Simulation summary

| crystal | space group | functional | remark | hole effective mass mh* harmonically averaged over directions [mₑ] |
|---|---|---|---|---|
| KCoO4 | I41/a | AM05 | doubtful | 5.591 |